Compound, Space group, Case, Method, Remark, Result
HfO2, P21/c, "baddeleyite structure, axes a < b < c, β = 100°, in uniaxial strain normal to (010), lateral lattice held", r2SCAN, -, "in-plane normal stress in the [100] direction at the highest stress (tensile positive, compressive negative) 9.16 GPa; tension-positive in-plane direct stress at right angles to [100] at the highest stress reached 6.79 GPa; shortest Hf–O bond length at peak stress among bonds present in the unstrained crystal 2.08 Å; maximum Hf–O bond length at peak stress (bonds as defined in the unstrained crystal) 2.56 Å; min. O-O distance at max. stress (neighbors defined at zero strain) 2.54 Å; length of the longest original O–O bond at the stress maximum 2.65 Å"
"wurtzite AlN with 25% In on the cation sublattice, the In atoms filling neighboring basal planes in turn", -, "fully relaxed Al₃₆In₁₂N₄₈ supercell, single-domain", r2SCAN, the same calculation in r2SCAN+rVV10 missed its lab check, "33 component of the piezoelectric strain tensor d 4.1 pm/V; 31 component of the piezoelectric strain tensor d -2.0 pm/V; 15 component of the piezoelectric strain tensor d -4.8 pm/V; d33,f with in-plane substrate clamping, along c 3.03 pm/V"
gas-phase reaction SbH2(NEtMe) → SbH2 + NEtMe, -, -, a collision-limit estimate on r2SCAN-D4//PBE0-D3(BJ), not checked against measurements, upper bound on log10(k∞/s⁻¹) at 200 °C -0.6; upper bound on log10(k∞/s⁻¹) at 300 °C 2.7; upper bound on log10(k∞/s⁻¹) at 400 °C 5.1
O3 adsorbed on Ir(111) precovered with 3.1 acac per nm², -, "1.61 nm² cell, acac: acetylacetonate", r2SCAN+rVV10//rev-vdW-DF2, "the same calculation in rev-vdW-DF2 missed its lab check on clean surfaces; the layer rearranges into a higher form than its reference, and a lower one may exist; an adsorbed state may be short-lived; it may split as it lands; the layer has a lower arrangement that the search missed; the search may have missed a lower arrangement of the layer", adsorption energy E_ads (negative = bound) -3.18 eV